First-principles data

scission of surface-bound CHCCCHCO into surface-bound CHCCCH and CO on Ir(100) by r2SCAN+rVV10//rev-vdW-DF2 (remark: not checked against measurements) -> reaction energy for separately adsorbed reactants and products -1.37 eV